compound	symmetry	method	remark	formation energy referenced to the C2/m phases of Mg$_{5}$HgO$_{6}$ and Zn$_{5}$HgO$_{6}$ [meV per atom]
monoclinic HgZn$_{3}$Mg$_{2}$O$_{6}$	C2	BEEF-vdW	doubtful: the cell and its end members may not have kept one structure	-2.998